Simulation summary

amorphous GaZnO_x (Ga/Zn = 5/1), O atom (bonded to 3 Ga and 1 Zn; 3.29 Å from the defect) at an O vacancy (charge +2; the missing O was bonded to 3 Ga; nearest metals Ga at 1.9 Å, Ga at 2.6 Å, Ga at 2.8 Å, Ga at 3.0 Å and Ga at 3.0 Å) by DFT-r2SCAN (remark: not checked against measurements; a learned potential made the glass; includes a lasting rearrangement of the glass; without the cell's charged background, about 0.2 eV higher per unit of positive charge; with the core hole its sign may differ) => initial-state O 1s binding-energy shift (relative to its element's mean in the defect-free film) 0.03 eV, initial-state O 1s binding-energy shift (relative to the same atom without the defect) 0.09 eV
amorphous InGaZnO_x (In/Ga/Zn molar ratio 3/2/1), O atom (bonded to 2 In and 1 Ga; 3.11 Å from the defect) at an O vacancy holding one H (charge +1; as H on metal; the missing O was bonded to 3 In and 1 Ga; nearest metals In at 2.1 Å, In at 2.3 Å, In at 2.3 Å, Ga at 2.4 Å and Ga at 3.7 Å) by DFT-r2SCAN (remark: not checked against measurements; a learned potential made the glass; without the cell's charged background, about 0.2 eV higher per unit of positive charge; with the core hole its sign may differ) => initial-state O 1s binding-energy shift (relative to its element's mean in the defect-free film) -0.74 eV, initial-state O 1s binding-energy shift (relative to the same atom without the defect) -0.11 eV
amorphous InGaO_x (In/Ga = 1/1), O atom (bonded to 1 In and 2 Ga; 3.62 Å from the defect) at interstitial H (charge +1; as a hydroxyl; nearest metals In at 2.4 Å, Ga at 2.4 Å, Ga at 2.5 Å, In at 2.6 Å and In at 3.8 Å) by DFT-r2SCAN (remark: not checked against measurements; a learned potential made the glass; without the cell's charged background, about 0.2 eV higher per unit of positive charge; with the core hole its sign may differ) => initial-state O 1s binding-energy shift (relative to its element's mean in the defect-free film) 0.00 eV, initial-state O 1s binding-energy shift (relative to the same atom without the defect) -0.01 eV
amorphous GaZnO_x (Ga/Zn = 1/1), O atom (bonded to 1 Ga and 2 Zn; 3.25 Å from the defect) at an O vacancy (charge +2; the missing O was bonded to 3 Ga; nearest metals Ga at 1.8 Å, Ga at 1.8 Å, Ga at 2.3 Å, Zn at 3.3 Å and Zn at 3.4 Å) by DFT-r2SCAN (remark: not checked against measurements; a learned potential made the glass; includes a lasting rearrangement of the glass; without the cell's charged background, about 0.2 eV higher per unit of positive charge; with the core hole its sign may differ) => initial-state O 1s binding-energy shift (relative to its element's mean in the defect-free film) -0.29 eV, initial-state O 1s binding-energy shift (relative to the same atom without the defect) 0.08 eV
amorphous InGaO_x (In/Ga = 1/5), O atom (bonded to 1 In and 3 Ga; to 3 Ga without the defect; 2.93 Å from the defect) at an O vacancy holding two H (charge 0; as two H on metals; the missing O was bonded to 3 Ga; nearest metals Ga at 1.9 Å, Ga at 1.9 Å, Ga at 2.1 Å, Ga at 3.1 Å and Ga at 3.6 Å) by DFT-r2SCAN (remark: not checked against measurements; a learned potential made the glass; with the core hole its sign may differ) => initial-state O 1s binding-energy shift (relative to its element's mean in the defect-free film) 0.22 eV, initial-state O 1s binding-energy shift (relative to the same atom without the defect) 0.14 eV
amorphous InZnO_x (In/Zn = 2/1), O atom (bonded to 2 In and 1 Zn; to 3 In and 1 Zn without the defect; 3.12 Å from the defect) at interstitial H (charge +1; as a hydroxyl; nearest metals In at 2.5 Å, In at 2.6 Å, Zn at 2.7 Å, In at 2.8 Å and Zn at 2.9 Å) by DFT-r2SCAN (remark: not checked against measurements; a learned potential made the glass; without the cell's charged background, about 0.2 eV higher per unit of positive charge; with the core hole its sign may differ) => initial-state O 1s binding-energy shift (relative to its element's mean in the defect-free film) -0.23 eV, initial-state O 1s binding-energy shift (relative to the same atom without the defect) -0.04 eV
amorphous InGaZnO_x (In/Ga/Zn molar ratio 1/2/1), O atom (bonded to 2 Ga and 1 Zn; 2.55 Å from the defect) at an O vacancy holding two H (charge 0; as two H on metals; the missing O was bonded to 2 Ga and 1 Zn; nearest metals Zn at 1.7 Å, Ga at 1.9 Å, Ga at 2.1 Å, Ga at 3.1 Å and Zn at 3.3 Å) by DFT-r2SCAN (remark: not checked against measurements; a learned potential made the glass; with the core hole its sign may differ) => initial-state O 1s binding-energy shift (relative to its element's mean in the defect-free film) 0.15 eV, initial-state O 1s binding-energy shift (relative to the same atom without the defect) 0.27 eV
amorphous InGaO_x (In/Ga = 1/2), O atom (bonded to 1 In and 2 Ga; 3.47 Å from the defect) at interstitial H (charge -1; as a hydroxyl; nearest metals Ga at 2.4 Å, Ga at 2.6 Å, In at 2.7 Å, Ga at 2.9 Å and In at 2.9 Å) by DFT-r2SCAN (remark: not checked against measurements; a learned potential made the glass; metals trap two of the electrons, and in HSE06 such forms are almost never as stable as charge +1; includes a lasting rearrangement of the glass; without the cell's charged background, about 0.2 eV higher per unit of positive charge; with the core hole its sign may differ) => initial-state O 1s binding-energy shift (relative to its element's mean in the defect-free film) -0.16 eV, initial-state O 1s binding-energy shift (relative to the same atom without the defect) -0.57 eV
amorphous In-Ga-Zn oxide (In:Ga:Zn = 2:3:1), O atom (bonded to 1 Ga and 2 Zn; 3.84 Å from the defect) at an O vacancy (charge 0; the missing O was bonded to 2 Ga and 1 Zn; nearest metals Ga at 1.6 Å, Ga at 1.7 Å, Zn at 2.7 Å, Ga at 3.4 Å and Zn at 3.5 Å) by DFT-r2SCAN (remark: not checked against measurements; a learned potential made the glass; with the core hole its sign may differ) => initial-state O 1s binding-energy shift (relative to its element's mean in the defect-free film) -0.59 eV, initial-state O 1s binding-energy shift (relative to the same atom without the defect) -0.11 eV
amorphous InZnO_x (In/Zn = 1/3), O atom (bonded to 2 In and 2 Zn; 2.71 Å from the defect) at an O vacancy holding one H (charge +1; as H on metal; the missing O was bonded to 1 In and 3 Zn; nearest metals In at 1.8 Å, Zn at 2.1 Å, Zn at 2.2 Å, Zn at 2.2 Å and In at 3.3 Å) by DFT-r2SCAN (remark: not checked against measurements; a learned potential made the glass; without the cell's charged background, about 0.2 eV higher per unit of positive charge; with the core hole its sign may differ) => initial-state O 1s binding-energy shift (relative to its element's mean in the defect-free film) 0.40 eV, initial-state O 1s binding-energy shift (relative to the same atom without the defect) 0.24 eV
amorphous In-Ga-Zn oxide (In:Ga:Zn = 10:1:1), O atom (neighbours Zn at 1.92 Å (which has 4 O), In at 2.05 Å (5 O), In at 2.15 Å (6 O); 3.11 Å from the defect) at an O vacancy holding two H (charge 0; as two H on metals; the missing O was bonded to 2 Ga and 1 Zn; nearest metals Ga at 1.6 Å, Ga at 2.1 Å, Zn at 2.1 Å, Ga at 3.2 Å and In at 3.5 Å) by DFT-r2SCAN (remark: not checked against measurements; a learned potential made the glass; includes a lasting rearrangement of the glass; with the core hole its sign may differ) => initial-state O 1s binding-energy shift (relative to its element's mean in the defect-free film) -0.34 eV, initial-state O 1s binding-energy shift (relative to the same atom without the defect) -0.76 eV
amorphous Ga-Zn oxide (Ga:Zn = 1:5), O atom (bonded to 3 Zn; to 4 Zn without the defect; 3.32 Å from the defect) at interstitial H (charge -1; as H on metal; nearest metals Zn at 1.7 Å, Zn at 1.7 Å, Ga at 2.9 Å, Zn at 3.2 Å and Zn at 3.2 Å) by DFT-r2SCAN (remark: not checked against measurements; a learned potential made the glass; usually not the lowest form at this charge; without the cell's charged background, about 0.2 eV higher per unit of positive charge; with the core hole its sign may differ) => initial-state O 1s binding-energy shift (relative to its element's mean in the defect-free film) -0.60 eV, initial-state O 1s binding-energy shift (relative to the same atom without the defect) -0.60 eV
amorphous InGaZnO4 of low density (5.24 g/cm³), O atom (bonded to 2 Ga and 1 Zn; 3.36 Å from the defect) at interstitial H (charge -1; as a hydroxyl; nearest metals Zn at 2.6 Å, In at 2.7 Å, Ga at 3.4 Å, Ga at 3.5 Å and Zn at 3.6 Å) by DFT-r2SCAN (remark: not checked against measurements; a learned potential made the glass; metals trap two of the electrons, and in HSE06 such forms are almost never as stable as charge +1; includes a lasting rearrangement of the glass; without the cell's charged background, about 0.2 eV higher per unit of positive charge; with the core hole its sign may differ) => initial-state O 1s binding-energy shift (relative to its element's mean in the defect-free film) -0.09 eV, initial-state O 1s binding-energy shift (relative to the same atom without the defect) -0.11 eV
amorphous In-Ga-Zn oxide (In:Ga:Zn = 1:1:2), O atom (bonded to 1 Ga and 2 Zn; 2.39 Å from the defect) at an O vacancy with one H 3.7 Å away (charge -1; as H on metal; the missing O was bonded to 2 Ga and 1 Zn; the metals nearest to the vacant site are Zn at 1.4 Å, In at 1.9 Å, Zn at 2.3 Å, Ga at 3.0 Å and Zn at 3.3 Å) by DFT-r2SCAN (remark: not checked against measurements; a learned potential made the glass; metals trap two of the electrons, and in HSE06 such forms are almost never as stable as charge +1; without the cell's charged background, about 0.2 eV higher per unit of positive charge; with the core hole its sign may differ) => initial-state O 1s binding-energy shift (relative to its element's mean in the defect-free film) -0.52 eV, initial-state O 1s binding-energy shift (relative to the same atom without the defect) 0.21 eV
amorphous In-Ga-Zn oxide (In:Ga:Zn = 1:4:1), O vacancy holding two H (charge 0) by DFT-r2SCAN (remark: not checked against measurements; a learned potential made the glass; with the core hole its sign may differ; some sites include a lasting rearrangement of the glass) => initial-state O 1s binding-energy shift (averaged over the O within 4 Å of the defect, relative to the same atoms without it, mean over 8 sites) 0.02 eV, initial-state O 1s binding-energy shift (averaged over the O within 4 Å of the defect, relative to the same atoms without it, lowest of 8 sites) -0.06 eV, initial-state O 1s binding-energy shift (averaged over the O within 4 Å of the defect, relative to the same atoms without it, highest of 8 sites) 0.09 eV, scatter (1σ) of the initial-state O 1s binding-energy shift (among 8 sites, each averaged over the O within 4 Å of the defect, relative to the same atoms without it) 0.05 eV
amorphous InZnO_x (In/Zn = 5/1), O atom (bonded to 2 In and 2 Zn; 3.95 Å from the defect) at interstitial H (charge +1; as a hydroxyl; nearest metals In at 2.6 Å, In at 2.6 Å, In at 2.6 Å, In at 2.8 Å and Zn at 2.8 Å) by DFT-r2SCAN (remark: not checked against measurements; a learned potential made the glass; includes a lasting rearrangement of the glass; without the cell's charged background, about 0.2 eV higher per unit of positive charge; with the core hole its sign may differ) => initial-state O 1s binding-energy shift (relative to its element's mean in the defect-free film) 0.33 eV, initial-state O 1s binding-energy shift (relative to the same atom without the defect) 0.05 eV